1. hexagonal GaS, neutral Ga_S center, supercell size: 32 atoms, chemical potential limit: S-rich: PBE+D3(BJ) defect formation enthalpy ΔHf 5.1 eV
2. NaI (space group Fm-3m), neutral I_i center, supercell size: 32 atoms, chemical potential limit: Na-rich: MACE-MPA-0 (machine-learned potential) defect formation enthalpy ΔHf 4.3 eV
3. Al3Pd2 (space group C2/m), neutral Al_Pd center, (11-20) biaxial strain ε = -1.5%, 30-atom cell, Al-rich limit: PBEsol (remark: doubtful) defect formation enthalpy ΔHf 0.1 eV
4. MoSeTe (space group P-6m2), neutral Se_Mo center (next to 6 Se), 24-site supercell, all Δμ = 0 relative to the elemental phases: PET-OMAD-S+D3(BJ) (machine-learned potential) defect formation enthalpy ΔHf 4.0 eV
5. NaLiNb2O6 (space group R3), neutral Na-on-Li antisite, 40-atom cell, from the pure elements: PET-OMat-S (machine-learned potential) defect formation enthalpy ΔHf 0.4 eV
6. Si2CGe (space group P3m1), neutral Ge vacancy, 36-atom cell, from the pure elements: PBE (remark: doubtful: it includes the strain energy of another functional's geometry) defect formation enthalpy ΔHf -2.0 eV
7. SnGeSb2Te5 (space group Cm), neutral Li_i center, 36-site supercell, all Δμ = 0 relative to the elemental phases: PET-OMat-S (machine-learned potential) defect formation enthalpy ΔHf -1.6 eV
8. A15 V3Ge (space group Pm-3n), neutral Vac_Ge center, supercell size: 32 atoms, chemical potential limit: V-rich: LDA defect formation enthalpy ΔHf 3.4 eV
9. rutile-type IrO2, neutral V_Ir center, supercell size: 24 atoms, chemical potential limit: Ir-rich: PBE defect formation enthalpy ΔHf 2.8 eV
10. TiZrHf2O8 (space group Cm), neutral Ti_Hf center (site 2 of 2), 36-site supercell, all Δμ = 0 relative to the elemental phases: SevenNet-l3i5 (machine-learned potential) defect formation enthalpy ΔHf 1.8 eV
11. Al3In5P2Sb6 (space group Pm), neutral F_i center, 32-site supercell, all Δμ = 0 relative to the elemental phases: r2SCAN+D4 (remark: doubtful: it includes the strain energy of another functional's geometry) defect formation enthalpy ΔHf -2.9 eV
12. AlIn4As5 (space group Cm), neutral V_As center (site 1 of 5), 30-site supercell, all Δμ = 0 relative to the elemental phases: PBEsol+D3(BJ) (remark: doubtful: it includes the strain energy of another functional's geometry) defect formation enthalpy ΔHf 2.9 eV
13. Ba4KSb3O (space group I4/mcm), neutral O_i center, 36-site supercell, all Δμ = 0 relative to the elemental phases: PBE defect formation enthalpy ΔHf -2.3 eV
14. HgCuZr4 (space group P4/mmm), neutral Cu_Hg center, 24-site supercell, all Δμ = 0 relative to the elemental phases: PBE defect formation enthalpy ΔHf 0.4 eV
15. L12 CoNi3 (space group Pm-3m), neutral H interstitial, 32-atom cell, Ni-rich: PBEsol defect formation enthalpy ΔHf 0.0 eV
16. ZnSe (space group P6422), neutral Se interstitial, 24-atom cell, Zn-rich: LDA (remark: doubtful) defect formation enthalpy ΔHf 2.9 eV
17. Ga4As3P (space group P-43m), neutral V_P center, 32-site supercell, all Δμ = 0 relative to the elemental phases: PBEsol+D3 (remark: doubtful: it includes the strain energy of another functional's geometry) defect formation enthalpy ΔHf 3.7 eV
18. GaInSb2 (space group Cm), neutral V_In center (10-fold site), 32-site supercell, all Δμ = 0 relative to the elemental phases: PBEsol defect formation enthalpy ΔHf 0.7 eV
19. Al2ZnO4 spinel (space group Fd-3m), neutral V_O center, 28-site supercell, all Δμ = 0 relative to the elemental phases: r2SCAN defect formation enthalpy ΔHf 6.4 eV
20. AgInTe2 (space group R3m), neutral In vacancy, 28-atom cell, from the pure elements: PBEsol (remark: doubtful: it includes the strain energy of another functional's geometry) defect formation enthalpy ΔHf 1.8 eV
21. Sb2SSeI2 (space group Pmn21), neutral V_S center, 24-site supercell, all Δμ = 0 relative to the elemental phases: r2SCAN+D4 (remark: doubtful: it includes the strain energy of another functional's geometry) defect formation enthalpy ΔHf 1.5 eV
22. Al3Ga3As5Sb (space group P3m1), neutral As_Sb center, 48-site supercell, all Δμ = 0 relative to the elemental phases: PET-OMat-S (machine-learned potential) defect formation enthalpy ΔHf -0.6 eV
23. GeSi3O8 (space group Cmmm), neutral Li_i center, 24-site supercell, all Δμ = 0 relative to the elemental phases: PBEsol defect formation enthalpy ΔHf 2.5 eV
24. GaBSb2 (space group P-4m2), neutral Ga_B center, 64-site supercell, all Δμ = 0 relative to the elemental phases: SevenNet-0+D3(BJ) (machine-learned potential) defect formation enthalpy ΔHf -0.7 eV
25. ScLuSi2O7 (space group C2), neutral V_O center (site 3 of 4), 33-site supercell, all Δμ = 0 relative to the elemental phases: PBEsol defect formation enthalpy ΔHf 5.5 eV
26. delafossite AgInO2 (space group R-3m), neutral F interstitial, 28-atom cell, from the pure elements: SevenNet-l3i5 (machine-learned potential) defect formation enthalpy ΔHf -1.5 eV
27. HfTaC2 (space group P-6m2), neutral V_C center (next to 2 Hf and 3 Ta), 32-site supercell, all Δμ = 0 relative to the elemental phases: PET-MAD-S 1.6 (machine-learned potential) defect formation enthalpy ΔHf 2.7 eV
28. Si9Ge3N16 (space group P1), neutral V_Si center (site 7 of 9), 28-site supercell, all Δμ = 0 relative to the elemental phases: revPBE+D3(BJ) (remark: doubtful: it includes the strain energy of another functional's geometry) defect formation enthalpy ΔHf 11.7 eV
29. BiSnSbTe4 (space group R3m), neutral V_Te center (next to 3 Bi and 3 Sn), 28-site supercell, all Δμ = 0 relative to the elemental phases: vdW-DF-C09 (remark: doubtful: it includes the strain energy of another functional's geometry) defect formation enthalpy ΔHf 2.1 eV
30. TaSi5C6 (space group P3m1), neutral Si_Ta center, 48-site supercell, all Δμ = 0 relative to the elemental phases: PBE defect formation enthalpy ΔHf -0.4 eV
31. In4P3As (space group Amm2), neutral V_In center (next to 1 As and 3 P), 32-site supercell, all Δμ = 0 relative to the elemental phases: PBEsol defect formation enthalpy ΔHf 3.9 eV
32. GaAlO3 (space group R3c), neutral V_Ga center, 40-site supercell, all Δμ = 0 relative to the elemental phases: PBE defect formation enthalpy ΔHf 8.4 eV